Computed values

formula  system  theory  remark  free-surface segregation energy from its most stable form, which pushes one Co off its site into an interstice, in bulk CoSi2 (negative if bound) (solute left where the cleavage finds it) [eV]
interstitial carbon at the (113)[1-10] Σ11 symmetric tilt grain boundary of fluorite CoSi<sub>2</sub>  one solute atom per 0.94 nm²  r²SCAN  not checked against measurements; it's nearly two separate defects in one place; on the faces it's nearly two separate defects; the host has moments that may be an artifact; the fracture surfaces are metastable  -0.48